Simulation summary

Q: What does r2SCAN give for a neutral vanadium-on-iridium antisite in Zr2V3Ir (P63/mmc) (36-atom cell, from the pure elements)?
A: The formation energy E_f is 2.8 eV.

Task: estimate the PBEsol result for a neutral nitrogen monovacancy (VN) (site 1 of 2) in Zr4AlN3 (P63/mmc) (48-atom cell, from the pure elements).
Answer: formation energy E_f 3.6 eV

Task: estimate the PBEsol result for a neutral oxygen monovacancy (v_{O}) (site 2 of 4) in MnVP2O8F2 (P-1) (28-atom cell, from the pure elements).
Answer: formation energy E_f 3.1 eV

Q: What does LDA give for a neutral gallium interstitial (Ga_{i}) in Sr2AgGa3Ge4 (P-4m2) (30-atom cell, from the pure elements) (remark: doubtful: it includes the strain energy of another functional's geometry)?
A: The formation energy E_f is 1.2 eV.

Task: estimate the MACE-MPA-0 (machine-learned potential) result for a neutral calcium-on-nickel antisite (CaNi) (site 2 of 4) in Ca3YNi8 (Cm) (36-atom cell, from the pure elements).
Answer: formation energy E_f 2.2 eV

Q: What does rVV10 give for a neutral Pd vacancy (site 3 of 4) in ZrPd9Sb2 (P4/mmm) (24-atom cell, from the pure elements) (remark: doubtful: it includes the strain energy of another functional's geometry)?
A: The formation energy E_f is 0.7 eV.

Task: estimate the r2SCAN result for neutral nitrogen in an interstitial position (N_{i}) in Hf4O (R-3) (30-atom cell, O-rich) (remark: doubtful).
Answer: formation energy E_f -4.0 eV

Q: What does PET-OMat-S (machine-learned potential) give for a neutral molybdenum-on-yttrium antisite (MoY) (site 1 of 2) in Y3MoC3 (Cmcm) (28-atom cell, from the pure elements)?
A: The formation energy E_f is 1.3 eV.